Computed values

r²SCAN predicts that CsCl-type ZrCo has a density of 7.54 g cm⁻³, an E$_{hull}$ (compound itself excluded from the hull) of -128 meV/atom, an E$_{coh}$ per atom of 5.53 eV atom⁻¹ and a Fermi-level density of states of 0.52 per eV per atom. Measurements on ZrCo (Pm-3m) find a density of 7.7 g/cm³.
r²SCAN predicts that tetragonal BaCuBiAs (space group I4/mmm, tetragonal) has a calculated band gap E$_g$ of 0.00 eV.
HSE gives BiI2Cl (space group C2/m) a calculated smallest valence-to-conduction band separation at the same k-point of 2.52 eV.
r2SCAN+rVV10 predicts that Rb2NaAlCl6 (space group Fm-3m) has a total magnetic moment per atom of 0.00 μ_B/atom.